DFT results

At the HSE12s level, MgTaGe (001) (No. 129) (slab thickness = 14.0 Å) (remark: doubtful: it includes the strain energy of another functional's geometry) shows a γ_surf of 0.92 J/m2.

According to OFR2, the (100) surface of YCuBC (P4/nmm) (7.1 Å film) (remark: doubtful: it includes the strain energy of another functional's geometry) has a γ_surf of 2.08 J/m2.

According to HSE06, P₄N₆O (010) (No. 58) (slab thickness = 3.4 Å) has a γ_surf of 1.40 J/m2.

At the r²SCAN level, Nb₆WPd (100) (No. 139) (slab thickness = 4.6 Å) shows a γ_surf of 2.35 J/m2.

At the r2SCAN+SOC level, Ag₂HgGeSe₃Te (010) (No. 8) (slab thickness = 8.4 Å) (remark: doubtful: it includes the strain energy of another functional's geometry) shows a γ_surf of 0.26 J/m2.

According to HSE06, HfNH (110) (No. 216) (slab thickness = 10.4 Å) has a γ_surf of 1.54 J/m2.

At the PET-OMat-S (machine-learned potential) level, Fe₄Rh₅Zn (110) (No. 123) (slab thickness = 8.4 Å) shows a γ_surf of 1.88 J/m2.

According to PET-OMat-S (machine-learned potential), NdRh₂B₂C (100) (No. 139) (slab thickness = 5.7 Å) has a γ_surf of 1.75 J/m2.

According to BEEF-vdW, BaNiSi (001) (No. 64) (slab thickness = 15.0 Å) (remark: doubtful: it includes the strain energy of another functional's geometry) has a γ_surf of 1.09 J/m2.

At the PBEsol level, Mg₃TaPd₄ (110) (No. 123) (slab thickness = 10.3 Å) shows a γ_surf of 1.56 J/m2.

At the MACE-MPA-0 (machine-learned potential) level, YCo₄Sn₆ (001) (No. 121) (slab thickness = 9.3 Å) shows a γ_surf of 1.01 J/m2.

At the MACE-MPA-0 (machine-learned potential) level, the (010) surface of FeAuSb4 (P21/c) (12.8 Å film) shows a γ_surf of 0.52 J/m2.

According to MACE-MPA-0 (machine-learned potential), Sc₂CoGa (110) (No. 225) (slab thickness = 9.0 Å) (remark: not the ground state) has a γ_surf of 1.15 J/m2.

According to PBEsol, Mg₃RuPd₂Sn₃ (101̄0) (No. 189) (slab thickness = 19.7 Å) has a γ_surf of 1.16 J/m2.

According to r2SCAN+rVV10, MnAg₃Se₄ (100) (No. 121) (slab thickness = 5.8 Å) (remark: doubtful: it includes the strain energy of another functional's geometry) has a γ_surf of 0.49 J/m2.

At the r²SCAN level, V₄C₂PS (112̄0) (No. 187) (slab thickness = 7.6 Å) shows a γ_surf of 2.16 J/m2.

At the optB88-vdW level, the (010) surface of Sc2Ru3Al (Cmmm) (19.7 Å film) (remark: doubtful: it includes the strain energy of another functional's geometry) shows a γ_surf of 2.07 J/m2.

According to LDA, ScZr₄N₅ (110) (No. 87) (slab thickness = 10.1 Å) (remark: doubtful: it includes the strain energy of another functional's geometry) has a γ_surf of 2.66 J/m2.

According to HSE06, the (110) surface of Pd2NiAu3Sn6 (C2/m) (4.0 Å film) (remark: doubtful: it includes the strain energy of another functional's geometry) has a γ_surf of 0.81 J/m2.

According to WC, the (001) surface of FeAl₃ (iron trialuminide) (No. 136) (slab thickness = 15.7 Å) (remark: doubtful: it includes the strain energy of another functional's geometry) has a γ_surf of 2.30 J/m2.

At the r2SCAN+rVV10 level, ReB2-type ruthenium diboride (101̄0) (No. 194) (slab thickness = 5.0 Å) (remark: doubtful: it includes the strain energy of another functional's geometry) shows a γ_surf of 2.66 J/m2.

At the PBEsol level, the (001) surface of Y2Se3 (Fddd) (6.0 Å film) shows a γ_surf of 0.57 J/m2.

According to r²SCAN, Cs₂IrClBr₅ (100) (No. 107) (slab thickness = 7.4 Å) has a γ_surf of 0.11 J/m2.

At the PBEsol level, the (110) surface of TaRh2Al (P4/mmm) (10.2 Å film) shows a γ_surf of 2.62 J/m2.

At the optPBE-vdW level, the (112̄0) surface of SrGe₂ (strontium digermanide) (No. 166) (slab thickness = 6.2 Å) (remark: doubtful: it includes the strain energy of another functional's geometry) shows a γ_surf of 0.68 J/m2.

According to r²SCAN, the (110) surface of NbPdSi (Pnma) (9.7 Å film) has a γ_surf of 2.34 J/m2.

At the BEEF-vdW level, the (10-10) surface of V2ZnN (P63/mmc) (7.4 Å film) (remark: doubtful: it includes the strain energy of another functional's geometry) shows a γ_surf of 2.38 J/m2.

At the HSE06 level, the (10-10) surface of Ca2Cu3Ga (P63/mmc) (9.2 Å film) (remark: doubtful: it includes the strain energy of another functional's geometry) shows a γ_surf of 0.70 J/m2.

At the PBEsol level, the (110) surface of MgRuIrSn (F-43m) (6.7 Å film) shows a γ_surf of 1.88 J/m2.

At the r²SCAN level, Mg₆Ga₅Al (001) (No. 71) (slab thickness = 12.8 Å) shows a γ_surf of 0.71 J/m2.

At the PBEsol level, Mn₅Al (100) (No. 65) (slab thickness = 7.8 Å) (remark: doubtful) shows a γ_surf of 2.90 J/m2.

According to HSE06, the (110) surface of NbV2Mo (P4/mmm) (6.5 Å film) (remark: doubtful: it includes the strain energy of another functional's geometry) has a γ_surf of 2.73 J/m2.